DFT results

Within DFT (LDA), trigonal VMo3N4 (P-3m1, trigonal) is found to have a calculated band gap of 0.0 eV.
Within DFT (LDA), L12 MnNi3 (Pm-3m) (-2% uniaxial strain along [001]) is found to have a calculated band gap of 0.0 eV. Experimentally, unstrained MnNi3 (ordered fcc, Pm-3m) has a band gap of 0 eV (metallic, no gap).
15R-SiC ([11-20] axis strained by +1.6%, remaining dimensions unchanged) was studied in r2SCAN+rVV10, where its calculated band gap equals 2.2 eV. In experiments on unstrained SiC (15R, R3m), the band gap is 3.0 eV (indirect).
tetragonal LiLa2CuO2S2 (P-4m2, tetragonal) was studied in GW (G₀W₀@HSE06), where its calculated band gap equals 3.5 eV.